RuB in P-6m2, (11-20) surface, 7.1 Å film by r²SCAN => surface energy σ 3.14 J/m^2
AgBaMg in #129 by SevenNet-l3i5 (machine-learned potential) => polycrystalline shear modulus in the Voigt-Reuss-Hill approximation 8.01 GPa, polycrystalline Young's modulus (Hill) 21.24 GPa, single-crystal elastic constant C11 32.20 GPa, single-crystal elastic constant C12 12.45 GPa, single-crystal elastic constant C13 16.69 GPa, single-crystal elastic constant C33 27.61 GPa
NiYb, film, in (010) orientation,, thickness of about 10 Å, with substitution of the outermost Ni by Pt by r²SCAN (remark: doubtful) => WF 3.50 eV
Fr2MoOCl5 in I4mm by r²SCAN => net spin moment 0.11 μ_B/atom
Ba₃FeO₄ in #167 by AM05+U => computed largest eigenvalue gap in the neighborhood of the Fermi level 2.385 eV, computed highest occupied to lowest unoccupied eigenvalue gap 2.385 eV
Al₂AsP in #187, S atom occupying an As lattice site (S_As), 1 out of 9 by HSE => ΔE_sub -1.54 eV
CaLaPtSi in Pm by r²SCAN => ΔH_f -0.93 eV/atom
B₄HfIr₃ in #176, neutral B antisite on the Ir site (B_Ir), 32 atoms per supercell, pure elements as reference by MS1 (remark: doubtful: it includes the strain energy of another functional's geometry) => ΔE_f 2.85 eV
LiI in Fm-3m, (110) surface, 4.2 Å film by DFT-LDA => computed direct gap E_g,dir 3.783 eV; vs expt.: bulk LiI (rock salt, Fm-3m): band gap 6.1 eV (mostly low-temperature values)
Li2HOCl in P4mm by HSE06+D3(BJ) => computed direct gap E_g,dir 7.170 eV
AcOSbSe₂ in #129, nanosheet, layer count 1 by DFT-LDA => cleavage energy 0.45 J/m^2
CrTa₅(100) slab in #65, 9.2 Å thick by GGA-PBEsol => surface energy σ 2.57 J/m^2
Ge₂NiPtSi₂Zr₄ in #8 by vdW-DF3-opt2 => computed bandgap 0.00 eV
MoSi₂ in #62, As atom occupying a Si lattice site (As_Si) (10-fold site), 1 out of 16 by HSE => electronic density of states near the Fermi level (within about 0.4 eV) 0.093 states/eV per atom
AlNaSe₂(110) slab in #122, 9.4 Å thick by r²SCAN => EA 2.54 eV
LiMn₂Se₆Zr in #164, neutral Se vacancy (V_Se) (next to 3 Mn), 30 atoms per supercell, pure elements as reference by SevenNet-l3i5 (machine-learned potential) (remark: doubtful: it includes the strain energy of another functional's geometry) => ΔE_f 1.26 eV